Simulation summary

## NbTaPdS₆ (Cm), uniaxial strain ∥ [010]: +2.25%
vdW-DF2 results
D(E) averaged from about 0.2 eV below to about 0.2 eV above E_F: 0.114 states/eV per atom

## NbSbBr (P3m1)
PBE+D3(BJ) results
D(E) averaged from about 0.2 eV below to about 0.2 eV above E_F: 0.655 states/eV per atom
mean magnitude of the group velocity on the Fermi surface: 3.685 10⁵ m/s

## AlMn₃C (Pm-3m)
revPBE results
D(E) averaged from about 0.2 eV below to about 0.2 eV above E_F: 0.739 states/eV per atom
spin polarization P close to the Fermi level: -41.73 %
highest spin magnetic moment among all atomic sites: 1.342 μ_B
experiment: ordered moment = 1.25 μB (perovskite type, for Mn)

## Si₄GeC₃ (P-43m)
WC results
remark: doubtful
D(E) averaged from about 0.2 eV below to about 0.2 eV above E_F: 0.114 states/eV per atom

## SiSn (Cm)
vdW-DF-C09 results
remark: doubtful
D(E) averaged from about 0.2 eV below to about 0.2 eV above E_F: 0.061 states/eV per atom

## Ga₂O₂Se (I4/mmm)
PW91 results
D(E) averaged from about 0.2 eV below to about 0.2 eV above E_F: 0.203 states/eV per atom

## Co₃Ru (R-3m), -3% (0001) biaxial strain, out-of-plane dimension fixed
optB88-vdW results
D(E) averaged from about 0.2 eV below to about 0.2 eV above E_F: 1.352 states/eV per atom
mean magnitude of the group velocity on the Fermi surface: 3.200 10⁵ m/s
spin polarization P close to the Fermi level: -21.29 %
highest spin magnetic moment among all atomic sites: 1.457 μ_B

## SnCdS₃, 2D slab, in-plane strain: +1.5%, biaxial
PBEsol results
D(E) averaged from about 0.2 eV below to about 0.2 eV above E_F: 0.320 states/eV per atom

## ZrNb2N3 (P-3m1), on the lattice of TaNb2N3
r2SCAN results
D(E) averaged from about 0.2 eV below to about 0.2 eV above E_F: 0.411 states/eV per atom

## NiTlCs₂F₆ (Fm-3m), under 10 GPa pressure
RPBE results
D(E) averaged from about 0.2 eV below to about 0.2 eV above E_F: 0.253 states/eV per atom
spin polarization P close to the Fermi level: -63.74 %
highest spin magnetic moment among all atomic sites: 1.387 μ_B

## Rb2PdAgF6 (I4/mmm), -3% uniaxial strain along [001]
PBE results
D(E) averaged from about 0.2 eV below to about 0.2 eV above E_F: 0.380 states/eV per atom

## CrTaN₂ (Pmm2), fixed TaWN₂ cell
RPBE results
D(E) averaged from about 0.2 eV below to about 0.2 eV above E_F: 0.497 states/eV per atom
mean magnitude of the group velocity on the Fermi surface: 1.877 10⁵ m/s
spin polarization P close to the Fermi level: 77.67 %
highest spin magnetic moment among all atomic sites: 1.184 μ_B

## PbAuNd (P6₃mc), fixed NdAuSn cell
r2SCAN+D3(BJ) results
D(E) averaged from about 0.2 eV below to about 0.2 eV above E_F: 1.575 states/eV per atom
spin polarization P close to the Fermi level: 81.83 %
highest spin magnetic moment among all atomic sites: 3.012 μ_B

## rock-salt TiN (Fm-3m)
r2SCAN results
D(E) averaged from about 0.2 eV below to about 0.2 eV above E_F: 0.414 states/eV per atom
mean magnitude of the group velocity on the Fermi surface: 7.202 10⁵ m/s

## AlSn (P-6m2), -1.5% uniaxial strain along [0001]
r2SCAN results
D(E) averaged from about 0.2 eV below to about 0.2 eV above E_F: 0.330 states/eV per atom
applied uniaxial stress (σ > 0 for tension): -1.696 GPa

## AgNb (P4/mmm), +3% biaxial strain parallel to (001)
PBE results
D(E) averaged from about 0.2 eV below to about 0.2 eV above E_F: 0.962 states/eV per atom
mean magnitude of the group velocity on the Fermi surface: 5.256 10⁵ m/s

## VInSe₄ (Cmmm), under 5 GPa pressure
revPBE results
D(E) averaged from about 0.2 eV below to about 0.2 eV above E_F: 0.569 states/eV per atom
spin polarization P close to the Fermi level: 39.36 %
highest spin magnetic moment among all atomic sites: 0.928 μ_B

## ZnLiSb (P4/nmm), +1.5% biaxial strain parallel to (100)
LAK results
remark: doubtful
D(E) averaged from about 0.2 eV below to about 0.2 eV above E_F: 0.038 states/eV per atom

## AlLa₃ (Pm-3m), fixed La₃In cell
PBE results
D(E) averaged from about 0.2 eV below to about 0.2 eV above E_F: 1.454 states/eV per atom
mean magnitude of the group velocity on the Fermi surface: 2.894 10⁵ m/s

## CoIr₂Ru (C2/m), -0.8% biaxial strain parallel to (001)
PBE results
D(E) averaged from about 0.2 eV below to about 0.2 eV above E_F: 1.155 states/eV per atom
mean magnitude of the group velocity on the Fermi surface: 4.174 10⁵ m/s
spin polarization P close to the Fermi level: -7.00 %
highest spin magnetic moment among all atomic sites: 1.222 μ_B
energy difference ΔE with respect to the unstrained lattice: 3.333 meV per atom
mean in-plane stress σ_∥ (positive = tensile): -4.880 GPa

## CrTiN₂ (P3m1)
PBE results
D(E) averaged from about 0.2 eV below to about 0.2 eV above E_F: 0.670 states/eV per atom
mean magnitude of the group velocity on the Fermi surface: 3.309 10⁵ m/s
spin polarization P close to the Fermi level: -17.45 %
highest spin magnetic moment among all atomic sites: 2.001 μ_B

## AlNi₂As (Pmn2₁), +1.6% biaxial strain parallel to (001)
PBE results
D(E) averaged from about 0.2 eV below to about 0.2 eV above E_F: 0.320 states/eV per atom
energy difference ΔE with respect to the unstrained lattice: 4.038 meV per atom
mean in-plane stress σ_∥ (positive = tensile): 2.916 GPa

## Nb₂TaP₃ (I4/mmm)
PBE results
D(E) averaged from about 0.2 eV below to about 0.2 eV above E_F: 0.771 states/eV per atom

## SnGe (P63mc), -1.2% uniaxial strain along [0001]
PW91 results
D(E) averaged from about 0.2 eV below to about 0.2 eV above E_F: 0.043 states/eV per atom
energy difference ΔE with respect to the unstrained lattice: 1.389 meV per atom
applied uniaxial stress (σ > 0 for tension): -1.204 GPa